| crystal | space group | theory | net magnetization [μB per atom] |
|---|---|---|---|
| InV3O8 | C2/c | r2SCAN+U | 0.17 |